We ran r²SCAN+rVV10 on the (110) surface of LaAgInGa [F-43m] (5.0 Å film) (remark: doubtful: the gap is so narrow that the bands may be crossed or inverted) and found that its computed energy gap is 0.07 eV.

When Ni₃InAl₂ [No. 123] is calculated with r²SCAN+rVV10, the computed energy gap is 0.00 eV.

When Zr8NO2 [P-3m1] is calculated with DFT-LDA, the computed energy gap is 0.00 eV.

When SrCaIrPtSn₄ [No. 38] is calculated with HSE, the computed energy gap is 0.00 eV.

When a (100)-cut slab of LaBi₃ (~9 Å thick ({110} of the parent tetragonal lattice), outermost Bi replaced by Mg) is calculated with HSE, the computed energy gap is 0.00 eV.

When the (100) surface of Zn3S2Te [Imm2] (9.9 Å film) is calculated with HSE, the computed energy gap is 3.12 eV.

We ran HSE on Au5Ag4Ge [P4/mmm] and found that its computed energy gap is 0.00 eV.

We ran HISS+SOC on the (010) Ba₂ZnAl₂ surface [No. 71] (10.3 Å thick) and found that its computed energy gap is 0.00 eV.

We ran vdW-DF-cx on Pt8PdCu2 [C2/m] and found that its computed energy gap is 0.00 eV.

We ran HSE on Na2Fe2OSe2 [I4/mmm] (remark: doubtful) and found that its computed energy gap is 1.32 eV.

We ran r²SCAN on a (10-10)-cut slab of Y₆MnSn₂ (ca. 14 Å thick, in the ordered crystal's own setting, outermost Sn sites occupied by Pb) and found that its computed energy gap is 0.00 eV.

We ran HSE on Ca2Mg6Y [P6/mmm] and found that its computed energy gap is 0.00 eV.

We ran HSE on the (11-20) La₂Pt₃NiIn₂ surface [No. 156] (6.9 Å thick) and found that its computed energy gap is 0.00 eV.

When the (11-20) CaBSi surface [No. 187] (10.6 Å thick) is calculated with r²SCAN+rVV10, the computed energy gap is 0.00 eV.

When the (010) surface of Ca3Cu4Si2 [C2/m] (6.0 Å film) is calculated with HSE, the computed energy gap is 0.00 eV.

When the (010) Sc₂Ge₂Se₅ surface [No. 8] (5.5 Å thick) is calculated with HISS, the computed energy gap is 2.65 eV.